With rev-vdW-DF2, we obtain for AgC4N3 (space group Ima2) (remark: doubtful) a m_e* of 4.03 m_0. Calculations on ordered Sr0.5Ca0.5SnO3 (space group Pmn2_1) with DFT-r2SCAN yield a formation energy from the elements of -2.51 eV atom⁻¹. With DFT-r2SCAN, we obtain for Ti2FeCu9 (space group P4/mmm) (cell parameters taken from Ti2FeNi9) a DOS near E_F (about ±0.4 eV) of 0.929 states/eV per atom, a spin polarisation of the electronic states near the Fermi level of -4.41 % and a highest spin moment of any atom of 2.953 μ_B. Calculations on TiNbSb (space group P4/nmm) with optB88-vdW yield a volume of 19.1 Å³ per atom.